DFT-r2SCAN predicts that Mo3Ta (No. 221) has a density of states within about 0.2 eV of the Fermi level of 1.456 states/eV per atom and a mean Fermi velocity of 3.346 10⁵ m/s.